NiSn₂ (Pnnm); HISS+SOC (remark: doubtful: it relaxed to a cell whose proportions differ from the given one's by over 8%); DOS within ~0.2 eV of EF: 0.297 states/eV per atom